gas-phase ligand exchange SnCl2 + SiH3N(CH3)2 → Sn(N(CH3)2)Cl + SiH3Cl by ωB97X-D3(BJ) => internuclear separation of the reacting Sn–Cl bond in the first reactant 2.35 Å, Mayer bond index for the Sn-Cl bond that reacts in the first reactant 1.01, Hirshfeld atomic charge on tin in reactant 1 0.49 e, length of the reacting Si–N bond in the second reactant 1.72 Å, Si–N Mayer bond order in the second reactant (reacting bond) 1.11, q_Hirshfeld(Si) in reactant 2 0.34 e
reaction SnCl2 + CH3C(O)OH → Sn(CH3C(O)O)Cl + HCl in the gas phase by ωB97X-D3(BJ) => internuclear separation of the reacting Sn–Cl bond in the first reactant 2.35 Å, Mayer bond index for the Sn-Cl bond that reacts in the first reactant 1.01, Hirshfeld atomic charge on tin in reactant 1 0.49 e, length of the reacting H–O bond in the second reactant 0.97 Å, H–O Mayer bond order in the second reactant (reacting bond) 0.95
abstraction SnCl2(g) + GeH3(g) → SnCl(g) + GeH3Cl(g) by ωB97X-D3(BJ) => internuclear separation of the reacting Sn–Cl bond in the first reactant 2.35 Å, Mayer bond index for the Sn-Cl bond that reacts in the first reactant 1.01, Hirshfeld atomic charge on tin in reactant 1 0.49 e